First-principles data

Compound, Space group, Method, Result
Li5Cu10Al2Si3, I4/mmm, r2SCAN, density 5.64 g/cm³; energy above competing phases 23 meV/atom; cohesive energy 3.62 eV/atom; states at Fermi level 0.22 per eV per atom
Cs₂LiP, "P6₃/mmc, #194", r2SCAN+rVV10, volume 36.1 Å³ per atom